First-principles data

| Compound | Symmetry | System | Functional | Transition level above valence band (+1/0) [eV] | Transition level below conduction band (+1/0) [eV] |
|---|---|---|---|---|---|
| K2HfH6 | P-62m | Na on K's site | r2SCAN with HSE06 band edges | 1.05 | 3.83 |